Computed values

RbCON (space group R-3c) by r2SCAN -> total magnetic moment per atom 0.00 μ_B/atom
ZnGa2P4 (space group C2/c, No. 15) by r2SCAN -> total magnetic moment per atom 0.00 μ_B/atom
LiAgI2 (space group P4/mmm, No. 123) by r2SCAN -> total magnetic moment per atom 0.00 μ_B/atom
RbSnBrF2 (space group P21/m) by r2SCAN+rVV10 -> total magnetic moment per atom 0.00 μ_B/atom
Tl2MgCl4 (space group I4/mmm, No. 139) by r2SCAN+rVV10 -> total magnetic moment per atom 0.00 μ_B/atom
NaZrTe2 (space group R-3m) by r2SCAN -> total magnetic moment per atom 0.08 μ_B/atom
Li7Si2 (space group P-6m2, No. 187) by r2SCAN -> total magnetic moment per atom 0.00 μ_B/atom
Ni6GeTe2 (space group I4mm) by r2SCAN (remark: the magnetic order is undecided) -> total magnetic moment per atom 0.03 μ_B/atom
B2 TbMg by r2SCAN (remark: 4f moments left out) -> total magnetic moment per atom 0.00 μ_B/atom
Pt2BeZn (space group P4/mmm, No. 123) by PBE -> total magnetic moment per atom 0.00 μ_B/atom
Ca3Ni2Ge3 (space group Cmcm) by r2SCAN -> total magnetic moment per atom 0.00 μ_B/atom
YPtAs (space group P63/mmc) by r2SCAN -> total magnetic moment per atom 0.00 μ_B/atom
CdXe3 (space group P6_3/mmc, No. 194) by r2SCAN+rVV10 -> total magnetic moment per atom 0.00 μ_B/atom
Li4Ta2O5 (space group Pmma, No. 51) by r2SCAN+rVV10 -> total magnetic moment per atom 0.00 μ_B/atom
BaBeSn3 (space group Pm-3m, No. 221) by r2SCAN -> total magnetic moment per atom 0.00 μ_B/atom
KSiH3 (space group R3m) by r2SCAN -> total magnetic moment per atom 0.00 μ_B/atom